First-principles data

r²SCAN+rVV10 predicts that KLuBeTe₃ in Cmcm has a modulus of the lutetium nuclear quadrupole coupling e²Qq/h of 713 MHz, a max. NQR freq. (Lu) of 150 MHz, a Be-site V_zz of -0.24 ×10²¹ V/m², a (V_xx − V_yy)/V_zz at the Be site of 0.86, a modulus of the beryllium nuclear quadrupole coupling e²Qq/h of 0.304 MHz and a max. NQR freq. (Be) of 0.169 MHz.